With r²SCAN, we obtain for the (100) surface of Re3Ni2Ir [Pmma] (no spin) a work function of 5.33 eV.
Calculations on ordered Hg$_{0.625}$Zn$_{0.375}$S [I$\bar{4}$m2] with r²SCAN yield a bulk modulus of 65 GPa.